formula, case, method, remark, energy of the transition state relative to the gas-phase reactant [eV]
surface reaction CH3CH2I(ads) → CH2CH2I(ads) + H(ads) on Cp-covered Ir(111) (1.9 Cp nm⁻²), cell cross-section 1.61 nm^2, rev-vdW-DF2, this method missed its lab check on clean surfaces' barriers; the layer has a lower arrangement that the search missed; any barrier to entering the layer is left out; further bonds break past the saddle, -0.66
Al(CH3)3* → Al(CH3)2* + CH3* on Mo(110) precovered with 5.3 Cl atoms/nm², cell cross-section 1.12 nm^2, rev-vdW-DF2, "this method missed its lab check on clean surfaces' barriers; the layer rearranges into a higher form than its reference, and a lower one may exist", -1.00
N2H4* → NH2NH* + H* on acac-precovered Ru(10-15) (1.8 acac/nm²), "1.69 nm² cell, acac: acetylacetonate", optB88-vdW//rev-vdW-DF2, the same calculation in rev-vdW-DF2 missed its lab check on clean surfaces' barriers; any barrier to entering the layer is left out, -1.51
"Al(CH3)2Cl(ads) → Al(CH3)2(ads) + Cl(ads) on RuAl(100) (Al termination, O precoverage 16.7 nm⁻²)", cell cross-section 1.07 nm^2, r2SCAN+rVV10//rev-vdW-DF2, the same calculation in rev-vdW-DF2 missed its lab check on clean surfaces' barriers; the layer has a lower arrangement that the search missed; the surface itself rearranges; counts from the reactant's rearranged layer; any barrier to entering the layer is left out, -2.67
HCOOH* → HCOO* + H* on Rh(111) precovered with 9.9 F/nm², cell cross-section 1.01 nm^2, optB88-vdW//rev-vdW-DF2, "the same calculation in rev-vdW-DF2 missed its lab check on clean surfaces' barriers; the barrier may be too high, as the path starts above the reactants' lowest state; any barrier to entering the layer is left out", 0.08
bond scission SiH3CH3* → SiH2CH3* + H* on Ni/Si-terminated NiSi(111) bearing 1.9 coadsorbed dimethylaminopropoxide (dmap) per nm², "1.54 nm² cell, dmap: 1-dimethylamino-2-propoxide", RPBE//rev-vdW-DF2, "the layer has a lower arrangement that the search missed; the saddle has no imaginary mode on a rigid slab; the barrier may be too low, as DFT didn't follow the whole path; any barrier to entering the layer is left out", 0.50